When a Cu-for-Sn substitution (Cu_Sn) in chalcopyrite ZnSnAs2 (1 of 10 replaced) is calculated with MS1, the computed gap between filled and empty levels is 0.000 eV.
We ran HSE12s on KTlCl4 [I4_1/a] and found that its computed band gap is 4.0 eV.